B1 HfC was studied in r²SCAN, where its magnetic moment per atom equals 0.00 Bohr magnetons per atom. Cmce Bi2TeO6(010) on Fd-3m Ca2Ta2O7(100) was studied in r²SCAN+rVV10 with HSE06 band edges, where its valence band offset (Bi2TeO6 relative to Ca2Ta2O7) equals -0.683 eV and its conduction band offset (Bi2TeO6 relative to Ca2Ta2O7) equals -1.43 eV.